First-principles data

BaSn2O3 in Imma
functional: HSE06
remark: doubtful: it includes the strain energy of another functional's geometry
enthalpy of formation: -1.84 eV atom⁻¹

Ru6Cu2IrCo6 in Cm
functional: PET-OMat-S (machine-learned potential)
remark: not the ground state
enthalpy of formation: 0.21 eV atom⁻¹

NaLi2AgI4 in Aem2
functional: HSE06
enthalpy of formation: -1.19 eV atom⁻¹

SrRhGe3 in I4mm
functional: HSE06
remark: doubtful: it includes the strain energy of another functional's geometry
enthalpy of formation: -0.63 eV atom⁻¹

Mo3WRh8 in Cm
functional: HSE06
remark: doubtful: it includes the strain energy of another functional's geometry
enthalpy of formation: -0.30 eV atom⁻¹

Pt2InGa3 in Pn-3m
functional: r2SCAN
enthalpy of formation: -0.58 eV atom⁻¹

ScBi2AlO6 in P21/c
functional: r2SCAN
enthalpy of formation: -2.38 eV atom⁻¹

Ta3Nb4Rh in P4/mmm
functional: PBEsol
enthalpy of formation: -0.12 eV atom⁻¹

TiCo5Al4 in P4/mmm
functional: r2SCAN
remark: doubtful
enthalpy of formation: -0.52 eV atom⁻¹

Mg3LaAl8 in P3m1
functional: PET-OMat-S (machine-learned potential)
enthalpy of formation: -0.17 eV atom⁻¹

WMo2S3Te3 in Cm, 2D slab, 1 layer
functional: r2SCAN+rVV10
enthalpy of formation: -0.49 eV atom⁻¹

Si2Te3 in P-31m
functional: MS0
remark: doubtful: it includes the strain energy of another functional's geometry
enthalpy of formation: 0.12 eV atom⁻¹
observed: Si2Te3 (P-31c): formation enthalpy -0.161 eV/atom (298 K)

BaRuO4 in P21/c
functional: SevenNet-l3i5+D3(BJ) (machine-learned potential)
enthalpy of formation: -1.61 eV atom⁻¹

MnFe2Co2 in P3m1
functional: PET-OMat-S (machine-learned potential)
enthalpy of formation: 0.05 eV atom⁻¹

Zr2WSi2 in P4/mbm
functional: PBEsol
enthalpy of formation: -0.81 eV atom⁻¹

SrRh2Bi2 in P21/m
functional: PET-OMAD-S (machine-learned potential)
enthalpy of formation: -0.43 eV atom⁻¹